a learned potential, harmonic, on a structure that the potential relaxed and DFT didn't run on LiGaAl₂O₅ in Ima2 finished: lowest optical phonon at Γ (negative if imaginary) by a learned potential = -150 cm⁻¹, highest phonon at Γ without the LO shift by a learned potential = 866 cm⁻¹, lowest phonon among the waves that double the cell (negative if imaginary) by a learned potential = -104 cm⁻¹, most imaginary phonon (negative, or 0 if there is none) by a learned potential = -150 cm⁻¹, top of the phonon spectrum by a learned potential = 967 cm⁻¹
Boltzmann equation in PET-MAD, on a structure that the potential relaxed and DFT didn't run on Mg₃MoN₄ in P-43m, temperature: 300 finished: mean lattice thermal conductivity at 300 K by the Boltzmann equation in a learned potential = 51.68 W/(m K), lattice thermal conductivity in its best direction at 300 K by the Boltzmann equation in a learned potential = 51.68 W/(m K), lattice thermal conductivity in its worst direction at 300 K by the Boltzmann equation in a learned potential = 51.68 W/(m K), ratio of the best direction's lattice thermal conductivity to the worst's at 300 K by the Boltzmann equation in a learned potential = 1.00, mean lattice thermal conductivity with one isotope of each element at 300 K by the Boltzmann equation in a learned potential = 57.20 W/(m K), mean width of the phonons, as a share of their frequency, at 300 K by the Boltzmann equation in a learned potential = 0.44 %
r²SCAN run on MnIr₂Se₄ in Fd-3m, temperature: 300 (remark: without scattering by spins) finished: lattice thermal conductivity in its best direction at 300 K by the Boltzmann equation in r2SCAN = 17.90 W/(m K), mean lattice thermal conductivity with one isotope of each element at 300 K by the Boltzmann equation in r2SCAN = 18.27 W/(m K), lattice thermal conductivity along a at 300 K by the Boltzmann equation in r2SCAN = 17.90 W/(m K), lattice thermal conductivity along b at 300 K by the Boltzmann equation in r2SCAN = 17.90 W/(m K), lattice thermal conductivity along c at 300 K by the Boltzmann equation in r2SCAN = 17.90 W/(m K)
r²SCAN+rVV10 run on ordered Cd₀.₃₇₅Zn₀.₆₂₅Br₂ in C2 finished: volume = 30.2 Å³/atom
r²SCAN run on Zn2SiS2 in Cm finished: bulk modulus = 79 GPa
r²SCAN+U run on CaCu₂O₄ in Pbcm finished: volume = 11.4 Å³/atom
r²SCAN+rVV10 run on NaCu₅S₃ in P6₃22 finished: density = 5.13 g/cm³, energy above competing phases = -7 meV/atom, cohesive energy = 3.88 eV/atom, states at Fermi level = 0.06 per eV per atom
GGA-PBEsol run on ordered Ta₀.₅Nb₀.₅N in P-6m2 finished: resistivity at 300 K of a square wire 8 nm wide, with spin-orbit coupling = 58.2 μΩ cm